Calculated properties

clean surface of InGaZnO4 in the amorphous phase, N atom (in C2H6N; bonded to 2 C, and to Ga of the surface) of reacted ZrCp(NMe2)3 (split into C9H17N2Zr (on O and Zn) and C2H6N (on Ga)), coverage 0.86 per nm² | HSE06 ΔSCF on r2SCAN+rVV10 geometries (remark: not checked against measurements; one small patch, and a learned potential made the glass; other products may be lower) | core-level N 1s binding-energy shift (relative to N bonded to 2 C and Zr in gaseous ZrCp(NMe2)3, a mean over 3 such atoms) 1.08 eV
acetylacetone (enol) adsorbed on GaN(0001), with three F for every four top Ga atoms, coverage 0.95 per nm², intact | rev-vdW-DF2//r2SCAN+rVV10 (remark: not checked against measurements; the slab has an unscreened polarization field; a bond of the surface opens) | adsorption energy (negative if bound) -2.39 eV
amorphous In-Zn oxide (In:Zn = 2:1), In atom (with a share of the trapped electrons; neighbours O at 2.10, 2.10 and 2.14 Å; nearest metal In at 2.84 Å; 1.42 Å from the defect) at an O vacancy (charge 0; the missing O was bonded to 4 In; nearest metals In at 1.4 Å, In at 2.0 Å, In at 2.4 Å, In at 2.8 Å and Zn at 3.7 Å) | LAK ΔSCF on r2SCAN geometries (remark: not checked against measurements; a learned potential made the glass) | core-level In 3d binding-energy shift (relative to its element's mean in the defect-free film) 0.11 eV
reaction H2* + Cl* → HCl* + H* on Al-terminated RuAl(100) precovered with 5.6 Cl per nm², 1.07 nm² cell | RPBE//rev-vdW-DF2 (remark: an adsorbed state may be short-lived; the search may have missed a lower arrangement of the layer) | reverse activation barrier from the separately adsorbed products 0.57 eV